Simulation summary

Calculations on the etch step (*Si)2(*SiH)Si(OH) + HCl(g) → (*Si)2(*SiH)SiCl + H2O(g) (HCl replacing OH) on Si(100) 2×1 with each dimer OH-capped on one atom and H-capped on the other, the OH-capped atoms all on the same side of the row (surface area of 1.18 nm² per cell) with r2SCAN+rVV10 (remark: this method missed its lab check on barriers) yield an activation barrier (from the adsorbed state) of 0.59 eV, a transition-state energy (relative to the separated reactants) of 0.06 eV and a reverse barrier (from the adsorbed products) of 0.74 eV.